DFT results

The reaction O-H* + AlHMe2 → O-AlMe2* + H2 (AlHMe2 = hydridodimethylaluminium) on model SiOCH: methylated a-SiO₂, 2.8 Si-CH₃ nm⁻², 1.4 OH nm⁻² (A = 1.45 nm², P = 10 Pa) was studied in transition-state theory on r²SCAN+rVV10 (remark: this method missed its lab check on sticking probabilities; one patch of a glass that a learned potential made; the slab may have a lower form), where its log10 of the site-normalized net reaction rate in s⁻¹ at 150 °C, with competing channels neglected equals 4.5, its log10 of the site-normalized net reaction rate in s⁻¹ at 250 °C, with competing channels neglected equals 4.5, its log10 of the site-normalized net reaction rate in s⁻¹ at 350 °C, with competing channels neglected equals 4.4 and its log10 of the site-normalized net reaction rate in s⁻¹ at 450 °C, with competing channels neglected equals 4.2.